First-principles data

## ZrTiN2 (space group I41/amd), (001) surface, 10.9 Å film
hybrid DFT (HSE06) results
work function: 2.2 eV

## CaLa, (110) thin film, roughly 10 Å in thickness, a {100} face of the cubic parent, outermost calcium substituted with barium
DFT (r2SCAN) results
work function: 2.5 eV

## (110) HfTa5Mo4 surface (space group P4/mmm), 4.5 Å thick
r2SCAN+rVV10 results
work function: 4.5 eV

## (101) Ta2Mo3 surface (space group P4/mmm), 12.5 Å thick
r2SCAN+SOC results
work function: 3.6 eV